Task: estimate the MACE-MPA-0 (machine-learned potential) result for stannite copper cadmium germanium selenide [I-42m].
Answer: volume 24.0 Å³/atom

Q: What does HSEsol give for the (001) face of CsYbI3 [Pnma] (d_slab = 4.2 Å) (remark: 4f levels left out)?
A: The computed smallest direct gap is 4.071 eV.

Q: What does SOGGA give for a neutral O interstitial in SrAuAs [P-6m2] (36-atom cell)?
A: The density of states within about 0.4 eV of the Fermi level is 0.170 states/eV per atom.

Task: estimate the OFR2 result for lead substituting for germanium (next to 6 Pd and 3 Sc) in ScPdGe [P31m] (1 of 9 replaced) (remark: doubtful: it includes the strain energy of another functional's geometry).
Answer: substitution energy 1.20 eV